First-principles data

HSE06 on r2SCAN geometries predicts that an O atom (bonded to 2 Ga and 1 Zn; 3.71 Å from the defect) at interstitial H (charge +1; as a hydroxyl; nearest metals Zn at 2.4 Å, Ga at 2.4 Å, Zn at 2.6 Å, In at 2.7 Å and Ga at 3.3 Å) in amorphous In-Ga-Zn oxide (In:Ga:Zn = 1:1:4) (remark: such values missed their lab check; a learned potential made the glass; includes a lasting rearrangement of the glass) has a ¹⁷O C_Q of 6.12 MHz.
r2SCAN molecular dynamics gives the recoil ejection of HfCl(OH2) from the surface of amorphous HfO2 with 6.7 OH per nm², then modified (added HCl: 3.3 per nm²) (kick along the outward normal to the group fragment of 1 Hf, 1 Cl, 1 O and 2 H as a whole, which has 5 Hf-O bonds to the surface and whose Hf lies 2.37 Å below the highest atom, 1.19 nm² cell at 0 K, one trajectory after a recoil of 11.6 eV, the departing fragment being the kicked atoms with any ligands that hung on them, less any that have broken away) (remark: may be off, as the trajectory didn't conserve energy well; a learned potential made the glass) a vertical rise of the escaping fragment at 283.3 fs of 3.51 Å, a vertical rise of the escaping fragment at 380.8 fs of 4.01 Å and a vertical rise of the escaping fragment at 430.3 fs of 4.60 Å.
LAK on r2SCAN geometries predicts that a Zn atom (bonded to 4 O; 3.45 Å from the defect) at an O vacancy holding one H (charge +1; as H on metal; the missing O was bonded to 4 Zn; nearest metals Zn at 1.9 Å, Zn at 2.0 Å, Zn at 2.1 Å, Zn at 2.7 Å and Zn at 3.4 Å) in amorphous ternary oxide containing indium and zinc in a mole ratio of 1 to 3 (remark: such values missed their lab check; a learned potential made the glass) has a ⁶⁷Zn quadrupole coupling constant (C_Q) of 19.5 MHz.
HSE06 hybrid DFT predicts that a V_N–2F complex near the Al2O3/Al0.25Ga0.75N(0001) interface (depth 1.5 Å in the Al0.25Ga0.75N, Ga-polar (0001) face against Al2O3, interface 1) (remark: one site in one model; the defect moves or rebonds away from this site) has a total spin moment in charge state +2 of 1 μB and a maximum Hirshfeld spin moment on a single atom (H), charge state +2 of 0.52 μB.
ωB97M-V/SMD//B3LYP-D4 predicts that aqueous Si-Si bond oxidation with H2O2 as the oxidant in the Si(OH)3-Si(GeH3)3 cluster used to model SiGe (stepwise oxidation mechanism, 3 additional explicit waters, etchant concentration 1 mol/L) (remark: this method missed its lab check; in ωB97M-V/SMD it lies below a neighboring minimum, so is no barrier from that side) has a Gibbs free energy of the first transition state (Si-O bond formation and H transfer) relative to the separated reactants at 25 °C of 66.4 kJ mol⁻¹.
r2SCAN+rVV10 gives the reaction Ru(dmbd)(CO)3 → Ru(dmbd)(CO)2* + CO* (dissociative adsorption; dmbd = 2,3-dimethylbutadiene) on adsorbate-free Pt(111) (A = 1.07 nm² per surface cell) (remark: not checked against measurements; a bond of the adsorbed molecule has already changed; its electronic state is in doubt) a precursor-state adsorption energy before reaction (negative = bound) of -3.08 eV.
r2SCAN+rVV10 predicts that an individual Rh atom on the (0001) surface of Zn (remark: this method missed its lab check on barriers; the adatom is partly embedded, or the surface buckles under it) has a minimum activation energy for surface diffusion by hopping of 0.399 eV.
r2SCAN+rVV10 gives the etch step *Zn + *SH + HF(g) + HF(g) → *Zn-F + HF(g) + H2S(g) (HF turning SH into H2S, with a second HF as the proton's relay) on zinc-blende ZnS(110), with one H2S for each top Zn, a third of them split into SH and H (1.22 nm² cell) (remark: other bonds change too; the reference surface relaxed to a lower form) a ZPE correction to the reaction energy (separated reactants → separated products) of -0.05 eV.